We ran transition-state theory with Eckart tunneling on ωB97M-V//ωB97X-D3(BJ) on the gas-phase reaction of ReCl₅ with (CH₃)₂NNH₂ to form Re(CH₃N(CH₃)NH)Cl₄ by proton transfer and HCl elimination (remark: this method missed its lab check on rates; overstated, as the saddle lies below the reactants; strong spin-orbit coupling is left out) and found that its log10 of the high-pressure-limit rate constant (cm³ molecule⁻¹ s⁻¹) at 100 °C is -9.5, its log10 of the high-pressure-limit rate constant (cm³ molecule⁻¹ s⁻¹) at 200 °C is -9.5, its log10 of the high-pressure-limit rate constant (cm³ molecule⁻¹ s⁻¹) at 300 °C is -10.0 and its log10 of the high-pressure-limit rate constant (cm³ molecule⁻¹ s⁻¹) at 400 °C is -10.6. We ran transition-state theory with Eckart tunneling on PW6B95-D3(BJ)//ωB97X-D3(BJ) on the ligand-exchange pathway from InF$_3$ + GeH$_4$ to InHF$_2$ + GeH$_3$F in the gas phase (remark: not checked against measurements) and found that its log10 of the high-pressure-limit rate constant (cm³ molecule⁻¹ s⁻¹) at 100 °C is -14.2, its log10 of the high-pressure-limit rate constant (cm³ molecule⁻¹ s⁻¹) at 200 °C is -13.9, its log10 of the high-pressure-limit rate constant (cm³ molecule⁻¹ s⁻¹) at 300 °C is -13.6 and its log10 of the high-pressure-limit rate constant (cm³ molecule⁻¹ s⁻¹) at 400 °C is -13.4. When the gas-phase ligand exchange Al(CH3CH(CH3)O)(CH3)2 + GeH4 → AlH(CH3)2 + GeH3OCH(CH3)2 is calculated with transition-state theory with Eckart tunneling on ωB97M-V//ωB97X-D3(BJ) (remark: not checked against measurements; in ωB97M-V at 300 °C it's limited by the products' separation, so only an upper bound), the log10 of the high-pressure-limit rate constant (cm³ molecule⁻¹ s⁻¹) at 100 °C is -25.4, the log10 of the high-pressure-limit rate constant (cm³ molecule⁻¹ s⁻¹) at 200 °C is -21.7, the log10 of the high-pressure-limit rate constant (cm³ molecule⁻¹ s⁻¹) at 300 °C is -19.5 and the log10 of the high-pressure-limit rate constant (cm³ molecule⁻¹ s⁻¹) at 400 °C is -18.4. We ran transition-state theory with Eckart tunneling on PW6B95-D3(BJ)//ωB97X-D3(BJ) on the gas-phase protolysis WO2Cl2 + H2O2 → WO2(OOH)Cl + HCl (remark: the same calculation in ωB97M-V missed its lab check on rates) and found that its log10 of the high-pressure-limit rate constant (cm³ molecule⁻¹ s⁻¹) at 100 °C is -20.9, its log10 of the high-pressure-limit rate constant (cm³ molecule⁻¹ s⁻¹) at 200 °C is -19.6, its log10 of the high-pressure-limit rate constant (cm³ molecule⁻¹ s⁻¹) at 300 °C is -18.7 and its log10 of the high-pressure-limit rate constant (cm³ molecule⁻¹ s⁻¹) at 400 °C is -18.0. We ran transition-state theory with Eckart tunneling on ωB97M-V//ωB97X-D3(BJ) on the gas-phase reaction between SiH(CH$_3$)$_3$ and CH$_3$ yielding Si(CH$_3$)$_3$ and CH$_4$ by abstraction and found that its log10 of the high-pressure-limit rate constant (cm³ molecule⁻¹ s⁻¹) at 100 °C is -17.6, its log10 of the high-pressure-limit rate constant (cm³ molecule⁻¹ s⁻¹) at 200 °C is -16.6, its log10 of the high-pressure-limit rate constant (cm³ molecule⁻¹ s⁻¹) at 300 °C is -15.9 and its log10 of the high-pressure-limit rate constant (cm³ molecule⁻¹ s⁻¹) at 400 °C is -15.3. When the vapor-phase ligand metathesis of RuF₅ with SiH(CH₃)₃ giving RuHF₄ and SiF(CH₃)₃ is calculated with transition-state theory with Eckart tunneling on r²SCAN-D4//ωB97X-D3(BJ) (remark: not checked against measurements; in ωB97M-V at 300 °C it's limited by collisions, so only an upper bound; overstated, as the saddle lies below the reactants), the log10 of the high-pressure-limit rate constant (cm³ molecule⁻¹ s⁻¹) at 100 °C is -9.5, the log10 of the high-pressure-limit rate constant (cm³ molecule⁻¹ s⁻¹) at 200 °C is -9.5, the log10 of the high-pressure-limit rate constant (cm³ molecule⁻¹ s⁻¹) at 300 °C is -9.4 and the log10 of the high-pressure-limit rate constant (cm³ molecule⁻¹ s⁻¹) at 400 °C is -9.4. We ran transition-state theory with Eckart tunneling on CCSD(T)//ωB97X-D3(BJ) on the gas-phase formation of ZrClI$_3$ and HCl from ZrCl$_2$I$_2$ and HI by protonolysis (remark: the same calculation in ωB97M-V missed its lab check on rates; its basis overbinds saddles with such heavy atoms, so the barrier is probably too low) and found that its log10 of the high-pressure-limit rate constant (cm³ molecule⁻¹ s⁻¹) at 100 °C is -18.5, its log10 of the high-pressure-limit rate constant (cm³ molecule⁻¹ s⁻¹) at 200 °C is -17.5, its log10 of the high-pressure-limit rate constant (cm³ molecule⁻¹ s⁻¹) at 300 °C is -16.7 and its log10 of the high-pressure-limit rate constant (cm³ molecule⁻¹ s⁻¹) at 400 °C is -16.2. When the gas-phase ligand exchange SiH(CH3)3 + Si(CH3)3(N(CH3)2) → SiH(CH3)2(N(CH3)2) + Si(CH3)4 is calculated with transition-state theory with Eckart tunneling on r²SCAN-D4//ωB97X-D3(BJ) (remark: not checked against measurements), the log10 of the high-pressure-limit rate constant (cm³ molecule⁻¹ s⁻¹) at 100 °C is -50.3, the log10 of the high-pressure-limit rate constant (cm³ molecule⁻¹ s⁻¹) at 200 °C is -43.3, the log10 of the high-pressure-limit rate constant (cm³ molecule⁻¹ s⁻¹) at 300 °C is -38.8 and the log10 of the high-pressure-limit rate constant (cm³ molecule⁻¹ s⁻¹) at 400 °C is -35.6. We ran transition-state theory with Eckart tunneling on PBE0-D3(BJ)//ωB97X-D3(BJ) on the gas-phase protolysis Ti(CH3)2Cp2 + CH3OH → Ti(CH3O)(CH3)Cp2 + CH4 (remark: the same calculation in ωB97M-V missed its lab check on rates) and found that its log10 of the high-pressure-limit rate constant (cm³ molecule⁻¹ s⁻¹) at 100 °C is -24.5, its log10 of the high-pressure-limit rate constant (cm³ molecule⁻¹ s⁻¹) at 200 °C is -22.6, its log10 of the high-pressure-limit rate constant (cm³ molecule⁻¹ s⁻¹) at 300 °C is -21.3 and its log10 of the high-pressure-limit rate constant (cm³ molecule⁻¹ s⁻¹) at 400 °C is -20.4. When the gas-phase protolysis SiH(N(CH3)2)3 + HCl → SiHCl(N(CH3)2)2 + HN(CH3)2 is calculated with transition-state theory with Eckart tunneling on PBE0-D3(BJ)//ωB97X-D3(BJ) (remark: the same calculation in ωB97M-V missed its lab check on rates; overstated, as the saddle lies below the reactants), the log10 of the high-pressure-limit rate constant (cm³ molecule⁻¹ s⁻¹) at 100 °C is -14.8, the log10 of the high-pressure-limit rate constant (cm³ molecule⁻¹ s⁻¹) at 200 °C is -14.6, the log10 of the high-pressure-limit rate constant (cm³ molecule⁻¹ s⁻¹) at 300 °C is -14.5 and the log10 of the high-pressure-limit rate constant (cm³ molecule⁻¹ s⁻¹) at 400 °C is -14.4. When the ligand swap between Si(CH$_3$)$_3$(N(CH$_3$)$_2$) and GeH$_4$ in the gas phase, forming SiH(CH$_3$)$_3$ + GeH$_3$N(CH$_3$)$_2$ is calculated with transition-state theory with Eckart tunneling on ωB97M-V//ωB97X-D3(BJ) (remark: not checked against measurements), the log10 of the high-pressure-limit rate constant (cm³ molecule⁻¹ s⁻¹) at 100 °C is -38.8, the log10 of the high-pressure-limit rate constant (cm³ molecule⁻¹ s⁻¹) at 200 °C is -33.7, the log10 of the high-pressure-limit rate constant (cm³ molecule⁻¹ s⁻¹) at 300 °C is -30.4 and the log10 of the high-pressure-limit rate constant (cm³ molecule⁻¹ s⁻¹) at 400 °C is -28.0. We ran transition-state theory with Eckart tunneling on PW6B95-D3(BJ)//ωB97X-D3(BJ) on the reaction of MoO$_2$F$_2$ with Si$_2$Cl$_6$ to form MoO$_2$(SiCl$_3$)F and SiCl$_3$F in the gas phase (remark: not checked against measurements) and found that its log10 of the high-pressure-limit rate constant (cm³ molecule⁻¹ s⁻¹) at 100 °C is -39.9, its log10 of the high-pressure-limit rate constant (cm³ molecule⁻¹ s⁻¹) at 200 °C is -34.7, its log10 of the high-pressure-limit rate constant (cm³ molecule⁻¹ s⁻¹) at 300 °C is -31.4 and its log10 of the high-pressure-limit rate constant (cm³ molecule⁻¹ s⁻¹) at 400 °C is -29.0. We ran transition-state theory with Eckart tunneling on CCSD(T)//ωB97X-D3(BJ) on the ligand-exchange pathway from BBr$_3$ + TiCl$_4$ to BBr$_2$Cl + TiBrCl$_3$ in the gas phase (remark: not checked against measurements; its basis overbinds saddles with such heavy atoms, so the barrier is probably too low) and found that its log10 of the high-pressure-limit rate constant (cm³ molecule⁻¹ s⁻¹) at 100 °C is -19.6, its log10 of the high-pressure-limit rate constant (cm³ molecule⁻¹ s⁻¹) at 200 °C is -18.6, its log10 of the high-pressure-limit rate constant (cm³ molecule⁻¹ s⁻¹) at 300 °C is -17.9 and its log10 of the high-pressure-limit rate constant (cm³ molecule⁻¹ s⁻¹) at 400 °C is -17.4. When the gas-phase abstraction Ni(EtCp)2 + CH3 → Ni(cyclo[C(CHCH3)CHCHCHCH])(EtCp) + CH4 is calculated with transition-state theory with Eckart tunneling on PW6B95-D3(BJ)//ωB97X-D3(BJ) (remark: not checked against measurements; spin-contaminated; part of the path wasn't followed, so the barrier may be higher), the log10 of the high-pressure-limit rate constant (cm³ molecule⁻¹ s⁻¹) at 100 °C is -15.6, the log10 of the high-pressure-limit rate constant (cm³ molecule⁻¹ s⁻¹) at 200 °C is -15.2, the log10 of the high-pressure-limit rate constant (cm³ molecule⁻¹ s⁻¹) at 300 °C is -14.9 and the log10 of the high-pressure-limit rate constant (cm³ molecule⁻¹ s⁻¹) at 400 °C is -14.6. We ran transition-state theory with Eckart tunneling on PW6B95-D3(BJ)//ωB97X-D3(BJ) on gas-phase oxidative addition of CH$_3$CH$_2$I at Rh(C$_2$H$_4$)$_2$(acac) to form Rh(C$_2$H$_4$)$_2$(C$_2$H$_5$)(acac)I (acac: acetylacetonate) (remark: the same calculation in ωB97M-V missed its lab check on rates; may be far slower at low pressure; backside and radical paths weren't searched) and found that its log10 of the high-pressure-limit rate constant (cm³ molecule⁻¹ s⁻¹) at 100 °C is -33.9, its log10 of the high-pressure-limit rate constant (cm³ molecule⁻¹ s⁻¹) at 200 °C is -29.9, its log10 of the high-pressure-limit rate constant (cm³ molecule⁻¹ s⁻¹) at 300 °C is -27.3 and its log10 of the high-pressure-limit rate constant (cm³ molecule⁻¹ s⁻¹) at 400 °C is -25.5. We ran transition-state theory with Eckart tunneling on PBE0-D3(BJ)//ωB97X-D3(BJ) on the gas-phase formation of Ta(NH$_2$)$_3$I$_2$ and HI from Ta(NH$_2$)$_2$I$_3$ and NH$_3$ by protonolysis (remark: the same calculation in ωB97M-V missed its lab check on rates) and found that its log10 of the high-pressure-limit rate constant (cm³ molecule⁻¹ s⁻¹) at 100 °C is -16.4, its log10 of the high-pressure-limit rate constant (cm³ molecule⁻¹ s⁻¹) at 200 °C is -15.6, its log10 of the high-pressure-limit rate constant (cm³ molecule⁻¹ s⁻¹) at 300 °C is -15.2 and its log10 of the high-pressure-limit rate constant (cm³ molecule⁻¹ s⁻¹) at 400 °C is -14.9. We ran transition-state theory with Eckart tunneling on r²SCAN-D4//ωB97X-D3(BJ) on the gas-phase ligand exchange SiH(CH3)3 + SiCl(CH3)3 → SiHCl(CH3)2 + Si(CH3)4 (remark: not checked against measurements) and found that its log10 of the high-pressure-limit rate constant (cm³ molecule⁻¹ s⁻¹) at 100 °C is -46.0, its log10 of the high-pressure-limit rate constant (cm³ molecule⁻¹ s⁻¹) at 200 °C is -39.5, its log10 of the high-pressure-limit rate constant (cm³ molecule⁻¹ s⁻¹) at 300 °C is -35.3 and its log10 of the high-pressure-limit rate constant (cm³ molecule⁻¹ s⁻¹) at 400 °C is -32.3. When the reaction of SiBr$_4$ with SiHCl$_3$ to form SiBr$_3$SiCl$_3$ and HBr in the gas phase is calculated with transition-state theory with Eckart tunneling on PBE0-D3(BJ)//ωB97X-D3(BJ) (remark: not checked against measurements), the log10 of the high-pressure-limit rate constant (cm³ molecule⁻¹ s⁻¹) at 100 °C is -49.5, the log10 of the high-pressure-limit rate constant (cm³ molecule⁻¹ s⁻¹) at 200 °C is -42.1, the log10 of the high-pressure-limit rate constant (cm³ molecule⁻¹ s⁻¹) at 300 °C is -37.3 and the log10 of the high-pressure-limit rate constant (cm³ molecule⁻¹ s⁻¹) at 400 °C is -33.9. We ran transition-state theory with Eckart tunneling on PW6B95-D3(BJ)//ωB97X-D3(BJ) on the ligand-exchange pathway from WH$_3$Cl$_3$ + SiH$_4$ to WH$_4$Cl$_2$ + SiH$_3$Cl in the gas phase (remark: not checked against measurements) and found that its log10 of the high-pressure-limit rate constant (cm³ molecule⁻¹ s⁻¹) at 100 °C is -22.2, its log10 of the high-pressure-limit rate constant (cm³ molecule⁻¹ s⁻¹) at 200 °C is -20.3, its log10 of the high-pressure-limit rate constant (cm³ molecule⁻¹ s⁻¹) at 300 °C is -19.0 and its log10 of the high-pressure-limit rate constant (cm³ molecule⁻¹ s⁻¹) at 400 °C is -18.1. We ran transition-state theory with Eckart tunneling on ωB97M-V//ωB97X-D3(BJ) on the gas-phase abstraction Pt(CH3)2(cod) + Br → Pt(cyclo[CH2CH2CHCHCH2CHCHCH])(CH3)2 + HBr (cod: 1,5-cyclooctadiene) (remark: not checked against measurements) and found that its log10 of the high-pressure-limit rate constant (cm³ molecule⁻¹ s⁻¹) at 100 °C is -13.3, its log10 of the high-pressure-limit rate constant (cm³ molecule⁻¹ s⁻¹) at 200 °C is -13.0, its log10 of the high-pressure-limit rate constant (cm³ molecule⁻¹ s⁻¹) at 300 °C is -12.8 and its log10 of the high-pressure-limit rate constant (cm³ molecule⁻¹ s⁻¹) at 400 °C is -12.6. When the gas-phase protolysis Ru(CH3)Cp(CO)2 + HCOOH → Ru(HCOO)Cp(CO)2 + CH4 is calculated with transition-state theory with Eckart tunneling on r²SCAN-D4//ωB97X-D3(BJ) (remark: the same calculation in ωB97M-V missed its lab check on rates; one step's saddle wasn't found in DFT), the log10 of the high-pressure-limit rate constant (cm³ molecule⁻¹ s⁻¹) at 100 °C is -29.1, the log10 of the high-pressure-limit rate constant (cm³ molecule⁻¹ s⁻¹) at 200 °C is -26.0, the log10 of the high-pressure-limit rate constant (cm³ molecule⁻¹ s⁻¹) at 300 °C is -24.0 and the log10 of the high-pressure-limit rate constant (cm³ molecule⁻¹ s⁻¹) at 400 °C is -22.5. When the gas-phase reaction MoO2Br2 + SiCl(OSiH3)3 → MoO2BrCl + SiBr(OSiH3)3 (second reactant: a molecular model of a chloride; surface modeled: silica) is calculated with transition-state theory with Eckart tunneling on PBE0-D3(BJ)//ωB97X-D3(BJ) (remark: not checked against measurements), the log10 of the high-pressure-limit rate constant (cm³ molecule⁻¹ s⁻¹) at 100 °C is -32.7, the log10 of the high-pressure-limit rate constant (cm³ molecule⁻¹ s⁻¹) at 200 °C is -29.4, the log10 of the high-pressure-limit rate constant (cm³ molecule⁻¹ s⁻¹) at 300 °C is -27.1 and the log10 of the high-pressure-limit rate constant (cm³ molecule⁻¹ s⁻¹) at 400 °C is -25.6. We ran transition-state theory with Eckart tunneling on PW6B95-D3(BJ)//ωB97X-D3(BJ) on the gas-phase addition Ta((CH3)3CN)(N(CH3)2)3 + SiH4 → Ta((CH3)3CNH)(N(CH3)2)3(SiH3) (remark: not checked against measurements; may be far slower at low pressure) and found that its log10 of the high-pressure-limit rate constant (cm³ molecule⁻¹ s⁻¹) at 100 °C is -28.7, its log10 of the high-pressure-limit rate constant (cm³ molecule⁻¹ s⁻¹) at 200 °C is -25.6, its log10 of the high-pressure-limit rate constant (cm³ molecule⁻¹ s⁻¹) at 300 °C is -23.4 and its log10 of the high-pressure-limit rate constant (cm³ molecule⁻¹ s⁻¹) at 400 °C is -21.8. We ran transition-state theory with Eckart tunneling on r²SCAN-D4//ωB97X-D3(BJ) on the gas-phase protolysis SiH(CH3)3 + CH3C(O)OH → Si(CH3)3(OC(CH3)(O)) + H2 (remark: the same calculation in ωB97M-V missed its lab check on rates) and found that its log10 of the high-pressure-limit rate constant (cm³ molecule⁻¹ s⁻¹) at 100 °C is -27.2, its log10 of the high-pressure-limit rate constant (cm³ molecule⁻¹ s⁻¹) at 200 °C is -24.6, its log10 of the high-pressure-limit rate constant (cm³ molecule⁻¹ s⁻¹) at 300 °C is -22.8 and its log10 of the high-pressure-limit rate constant (cm³ molecule⁻¹ s⁻¹) at 400 °C is -21.6.